Calculated properties

hydrogen-occupied oxygen vacancy (one H) in a-In-Ga-Zn-O, metal atomic ratio In:Ga:Zn = 1:4:1, averaged across sites
functional: HSE06 (relaxed in HSE06) + transition-state theory with r2SCAN prefactors
remark: a learned potential made the glass; not checked against measurements
log10(k/s⁻¹) for the lowest-barrier M–H → hydroxyl conversion at 100 °C, q = +1: -3.7
log10(k/s⁻¹) for the lowest-barrier M–H → hydroxyl conversion at 250 °C, q = +1: 1.1
log10(k/s⁻¹) for the lowest-barrier M–H → hydroxyl conversion at 400 °C, q = +1: 3.8

the gas-phase dissociation MoOCl(NH2) → MoO(NH2) + Cl
functional: PBE0-D3(BJ)//ωB97X-D3(BJ)
remark: not checked against measurements; a ground state's spin is unsure
BDE at 0 K: 4.40 eV

gaseous Ir(dmae), name: (2-dimethylaminoethoxo)iridium
functional: ωB97M-V//ωB97X-D3(BJ)
remark: a ground state's spin is unsure
Ir 6s weight in the excess-electron MO of the relaxed anion: 55 %
Ir 5d weight in the excess-electron MO of the relaxed anion: 9 %
O 2p weight in the excess-electron MO of the relaxed anion: 7 %
fraction of the relaxed anion's excess-electron orbital outside the occupied free-atom shells: 21 %
r_rms of the extra electron's orbital in the relaxed anion: 2.1 Å

gas-phase reaction GeH3Me → GeH2 + CH4
functional: transition-state theory on CCSD(T)//PBE0-D3(BJ)
remark: not checked against measurements
log10(k∞/s⁻¹) at 200 °C: -13.7
log10(k∞/s⁻¹) at 300 °C: -8.8
log10(k∞/s⁻¹) at 400 °C: -5.4

gas-phase reaction SiCl3OCH(CH2N(CH3)2)(CH3) → CH3N(CH3)CH2C(CH3)O + SiHCl3
functional: PBE0-D3(BJ)
remark: the same calculation in ωB97M-V missed its lab check on main-group barriers
ΔH‡ at 298 K for one step: 239.0 kJ/mol
single-step activation entropy at 298 K and 1 bar: -20 J/(mol K)

c-BAs, Mg-on-B substitution, charge state -1, free-carrier scattering neglected
functional: HSE06 (partly with r2SCAN force constants) + T-matrix and Boltzmann transport
remark: the same calculation in r2SCAN missed its lab check on dopants that give free carriers
lattice thermal conductivity κL (300 K, 1e17 defects/cm³): 1570 W m⁻¹ K⁻¹
κph (T = 300 K, n_def = 1 × 10¹⁸ cm⁻³): 1250 W m⁻¹ K⁻¹
300 K lattice thermal conductivity at a defect density of 1E19 cm-3: 500 W m⁻¹ K⁻¹
lattice thermal conductivity κL (300 K, 1e20 defects/cm³): 135 W m⁻¹ K⁻¹
κL at 300 K with 1 × 10²¹ defects/cm³: 46.0 W m⁻¹ K⁻¹

hydroxylated monoclinic ZrO2(-111), with 4.5 bridging OH per nm², reaction Ru(EtCp)2 → Ru(EtCp)* + EtCp* (Ru(EtCp)2 = bis(ethylcyclopentadienyl)ruthenium), 1.33 nm² cell, gas at 10 Pa
functional: transition-state theory on optB88-vdW//r2SCAN+rVV10
remark: r2SCAN+rVV10 missed its lab check on sticking probabilities; the product can fall back, so it assumes a further step that takes 1 s; the saddle may be that of another motion; with estimated vibrations
log10(net TOF / s⁻¹) at 150 °C, without competing reactions: -23.5
log10(net TOF / s⁻¹) at 250 °C, without competing reactions: -21.8
log10(net TOF / s⁻¹) at 350 °C, without competing reactions: -20.7
log10(net TOF / s⁻¹) at 450 °C, without competing reactions: -19.9

V_O defect in amorphous In-Ga oxide, In/Ga = 2/1, averaged across samples, EF at the CBM, relative to half the O2 energy
functional: HSE06 (relaxed in HSE06)
remark: a learned potential made the glass; not checked against measurements
combined formation (lowest) and long-range migration energy, E_f + Eb, in the +2 charge state: 2.73 eV